DFT results

formula; system; functional; remark; result
clean (110) surface of tantalum; "surface Ta atom (bonded to 10 Ta, and to 2 C and O of the adsorbate; level with the adsorbate-free surface's top heavy atom) beside reacted W(CO)6 (split into C5O5W (on Ta) and CO (on Ta)), coverage 0.81 per nm²"; r²SCAN ΔSCF on r²SCAN+rVV10 geometries; "its lab check passed, but had no case like this; other products may be lower"; "Ta 4f7/2 binding energy (referenced to the Fermi level, calibrated to one measured line) 22.18 eV; Ta 4f7/2 binding energy shift relative to the substrate peak 0.61 eV; Ta 4f7/2 XPS shift due to initial-state effects, measured from the substrate's own peak 0.48 eV; Ta 4f7/2 XPS shift due to final-state effects, measured from the substrate's own peak 0.13 eV"
bare, distorted (100) surface of cubic TaN; "surface Ta atom (bonded to H and 5 N; 0.7 Å below the adsorbate-free surface's top heavy atom; one of 2 alike) beside intact adsorbed B2H6, coverage 0.65 per nm²"; PBEsol ΔSCF on r²SCAN+rVV10 geometries; "its lab check passed, but had no case like this; the thin slab distorts; the surface is metastable, as it has a lower form; the slab is probably too thin, so it may be 0.4 eV off; its calibration, in a metal, may not carry over; at best metastable, as a reacted form is lower"; Ta 4f7/2 binding energy (referenced to the Fermi level, calibrated to one measured line) 23.70 eV